fluorine substituting for oxygen in amorphous InGaZnO4 with a low density of 5.53 g/cm³, at an O site originally bonded to Ga at 1.86 Å, Zn at 1.94 Å, In at 2.32 Å, In at 2.40 Å; r2SCAN (remark: a learned potential made the glass; not checked against measurements; one site in one model; in a larger cell the conduction band may take its electrons); transition level below conduction band (+1/-1): -0.69 eV